Ca5Si2N6 (space group No. 12), substitutional iron on the calcium site (Fe_Ca), Wyckoff position 4i (0.09, 0, 0.71); r2SCAN with HSE06 band edges; unpaired electron number in the q = +2 state: 4; unpaired electron number in the q = +1 state: 3; unpaired electron number in the q = 0 state: 4; unpaired electron number in the q = -1 state: 3; unpaired electron number in the q = -2 state: 2
YSc3O6 (space group No. 206), neutral missing yttrium atom (v_Y), yttrium-rich environment; DFT-r2SCAN; formation energy before geometry optimization: 15.12 eV; change in total magnetic moment: 1 μB
ordered Mg0.5Cd0.5Te0.75Se0.25 (space group No. 5), substitutional aluminum on the magnesium site (Al_Mg), in the growth regime where the defect forms most readily; r2SCAN+rVV10 with HSE06 band edges; defect formation energy at mid-gap: -0.14 eV
rutile titania (space group No. 136), magnesium–magnesium defect pair (Mg_Ti–Mg_Ti); DFT-HSE06 (remark: sensitive to the host's soft mode; Mg_Ti–Mg_Ti(-4) may not be converged; shallow levels aren't counted); lowest stable q: -4 e
Sr6CaZr(BO3)6 (space group No. 148), substitutional lithium on the strontium site (Li_Sr), in the growth regime where the defect forms most readily; r2SCAN with HSE06 band edges (remark: further charges may be stable); defect formation energy at mid-gap: 0.22 eV
β-gallium(III) oxide, oxygen–sulfur defect pair (O_i–S_O); DFT-HSE06 (remark: S_O–O_i(+4) can rearrange into a lower defect; S_O–O_i(+4) may not be converged; the host may rearrange around S_O–O_i(+4)); total magnetic moment in charge state +4: 0 μB
CaAcAgTe3 (space group No. 11), calcium antisite on the actinium site (Ca_Ac), in the growth regime where the defect forms most readily; r2SCAN+rVV10 with HSE06 band edges; defect formation energy at mid-gap: 0.36 eV
barium fluoride (BaF2), fluorine vacancy diffusion, fluorite-type, charge state +1; RPA+ on r2SCAN's orbitals; activation energy for one nearest-neighbor hop (3.10 Å): 0.39 eV
BaW2TeO9 (space group P21), interstitial H; DFT-HSE06; (+1/0) level relative to the valence band maximum: 3.53 eV; (+1/0) level's depth below the conduction band minimum: 1.08 eV; (0/-1) level relative to the valence band maximum: 3.76 eV; (0/-1) level's depth below the conduction band minimum: 0.85 eV
CuHg2AlTe4 (space group No. 31), substitutional lanthanum on the mercury site (La_Hg), in the growth regime where the defect forms most readily; r2SCAN+rVV10 with HSE06 band edges; defect formation energy of the +1 charge state for EF at the valence band edge: 1.05 eV; defect formation energy of the -1 charge state for EF at the valence band edge: 2.62 eV
LaRu2RhB2 (space group Cmmm), (010) surface, ending in B over 2 Ru; DFT-r2SCAN; electron work function: 5.4 eV
(1 1 0) β-molybdenum(VI) oxide surface, top layer 2 O, then Mo2O3, from the bulk band edges; DFT-HSE06; CBM depth below vacuum: 5.7 eV; vs lab value: MoO3 (Pnma): electron affinity = 6.4 eV